Task: estimate the ωB97M-V/SMD//B3LYP-D4 result for the aqueous reaction S(O)2(OH)(OOH) + GeH(SiH3)3 → H2SO4 + GeH(SiH3)2(OSiH3) (undissociated molecules at 1 mol/L in pure water, no explicit solvent) (remark: checked against only a few measurements).
Answer: Gibbs free energy of reaction at 25 °C -432.8 kJ mol⁻¹ and electronic energy of reaction -434.8 kJ mol⁻¹

Q: What does HSE06 on r2SCAN geometries give for an O atom (bonded to 4 Zn; 3.29 Å from the defect) at an O vacancy (charge +2; the missing O was bonded to 2 In and 2 Zn; nearest metals Zn at 1.8 Å, In at 2.6 Å, Zn at 2.6 Å, In at 2.7 Å and In at 3.4 Å) in amorphous In-Ga-Zn oxide (In:Ga:Zn = 2:1:3) (remark: such values missed their lab check; a learned potential made the glass; includes a lasting rearrangement of the glass)?
A: The electric quadrupole coupling constant C_Q of the O-17 nucleus is 2.96 MHz.